{"compound": "Al2GaP3", "space_group": "Cc", "method": "r²SCAN + spin-orbit coupling", "undoped Seebeck coefficient (900 K) [μV/K]": -215}